Simulation summary

PBEsol gives NaScSe2 (sodium scandium selenide) (#156) (remark: doubtful: the cell is unstable against strain in DFT) an elastic constant C11 of 77.74 GPa, an elastic constant C12 of 26.04 GPa, an elastic constant C13 of 24.12 GPa, an elastic constant C33 of 86.51 GPa and an elastic constant C44 of -12.72 GPa.
sX-LDA predicts that the Ca-Li-Ga compound CaLiGa3 (#119) has a density of states within about 0.2 eV of the Fermi level of 0.314 states/eV per atom.